[LDA] Y2SeO6 (space group I-42m), -3% biaxial strain in the (110) plane (remark: doubtful): reciprocal of the direction-averaged inverse hole effective mass = 1.715 mₑ
[rev-vdW-DF2] triclinic Br6PdS2 (space group P-1), external pressure of 8 GPa (remark: doubtful): reciprocal of the direction-averaged inverse hole effective mass = 0.610 mₑ
[GFN1-xTB (tight binding)] rhombohedral AlB5N4P2 (space group R3), -0.5% (0001) biaxial strain: reciprocal of the direction-averaged inverse hole effective mass = 0.628 mₑ, E_strain = 0.723 meV per atom, average in-plane stress (tensile positive) = -2.542 GPa
[GGA-PBEsol] CuAl2PSe2 (space group I-4m2): reciprocal of the direction-averaged inverse hole effective mass = 0.411 mₑ
[r²SCAN] HP-clinoenstatite magnesium metasilicate, sheared by +3.6% between the [001] and [010] axes (remark: doubtful): reciprocal of the direction-averaged inverse hole effective mass = 2.636 mₑ
[LDA] Hg6S3Se2Te, nanosheet, in-plane strain: +0.8%, biaxial: reciprocal of the direction-averaged inverse hole effective mass = 0.245 mₑ
[HSE] CaPbTeO6 (space group P312), on the lattice of SrPbTeO6 (remark: doubtful): reciprocal of the direction-averaged inverse hole effective mass = 5.513 mₑ
[GLLB-SC] monoclinic AgCNO (space group P21/m), external pressure of 1.5 GPa (remark: doubtful): reciprocal of the direction-averaged inverse hole effective mass = 1.656 mₑ